1. BeZn2P2 (space group P42/nmc, No. 137), light: sun, lifetime: 1, gap: HSE06, bands: semilocal: AMSET (on r2SCAN's bands) electron mobility μn in the solar cell 42.3 cm²/(V s), μh in the photovoltaic cell 56.0 cm²/(V s)